First-principles data

At the transition-state theory on optB88-vdW//r²SCAN+rVV10 level, the reaction O-H* + HfCpCl3 → O-Hf(C5H5)Cl2* + HCl (HfCpCl3 = trichloro(cyclopentadienyl)hafnium) at a full inhibitor layer of acetylacetone (enol) (bound by Hacac + OH* → C5H7O2* + H2O; 3.3 per nm²) on a-HfO₂ with a surface OH coverage of 6.7 per nm² (1.19 nm² slab cell, gas phase at 10 Pa) (remark: not checked against measurements; a surface atom is drawn up, over an unknown barrier; an unconfirmed saddle; one patch of a glass that a learned potential made; with estimated vibrations) shows a lg(r_net / s⁻¹) per site, competing pathways excluded, T = 150 °C of -16.4, a lg(r_net / s⁻¹) per site, competing pathways excluded, T = 250 °C of -13.8 and a lg(r_net / s⁻¹) per site, competing pathways excluded, T = 350 °C of -12.1. According to r²SCAN+rVV10, the reaction [C2H6N]* + Mo(cht)(CO)3 → [C2H6N]Mo(cht)(CO)2* + CO (Mo(cht)(CO)3 = tricarbonyl(cycloheptatriene)molybdenum) at a full inhibitor layer of bis(dimethylamino)dimethylsilane (bound by SiMe2(NMe2)2 → SiC4H12N* + C2H6N*; 1.1 per nm²), less one molecule per cell, on bare TiN(100) (1.78 nm² cell) (remark: a spectator ligand has slipped on or left its metal; an unconfirmed saddle; other bonds change too) has a Bader charge on the reacting N atom in the transition state of -1.16 e, a Bader charge on the reacting Mo atom in the transition state of 1.50 e and a Bader charge on the reacting C atom in the transition state of 1.12 e. According to r²SCAN+rVV10, tris(acetylacetonato)iridium adsorbed on a full inhibitor layer of (dimethylamino)trimethylsilane (bound by SiMe3(NMe2) → SiC5H14N* + ½ H2; 1.9 per nm²) on bare Ru(0001) (1.57 nm² cell) has a d_min(C_molecule–H_inhibitor) of 2.58 Å, a height of the precursor Ir atom above the topmost heavy atom of the undisturbed layer of 2.4 Å and an adsorbate net charge from Bader analysis of -0.01 e. According to optB88-vdW//r²SCAN+rVV10, the reaction Ru(C6H6)(chd) → Ru(chd)* + C6H6* (Ru(C6H6)(chd) = (benzene)(1,3-cyclohexadiene)ruthenium) on clean Cu(111) surface (0.88 nm² supercell) (remark: not checked against measurements) has a ΔE, separated reactants → adsorbed products of -0.66 eV. At the transition-state theory on rev-vdW-DF2//r²SCAN+rVV10 level, HfCl4 adsorbed on a full inhibitor layer of (dimethylamino)dimethyl(octyl)silane (bound by SiMe2(nOct)(NMe2) + H* → SiC10H23* + C2H7N; 2.8 per nm²) on a-SiO₂ with a surface OH coverage of 4.1 per nm² (1.45 nm² supercell) (remark: not checked against measurements; one patch of a glass that a learned potential made; the slab has a lower form; with estimated vibrations) shows an activation energy of non-dissociative desorption at 250 °C (Arrhenius) of 0.45 eV, a 150 °C rate constant for desorption as the intact molecule, as log10(k/s⁻¹) of 11.0, a 250 °C rate constant for desorption as the intact molecule, as log10(k/s⁻¹) of 12.1 and a 350 °C rate constant for desorption as the intact molecule, as log10(k/s⁻¹) of 12.8. According to transition-state theory on optB88-vdW//r²SCAN+rVV10, WF6 adsorbed on clean W(110) surface (1.13 nm² slab cell, gas phase at 10 Pa) (remark: not checked against measurements; a lower, reacted state exists) has a common logarithm of the fraction of sites occupied by the intact molecule at equilibrium at 250 °C, disregarding reactions of 0.0.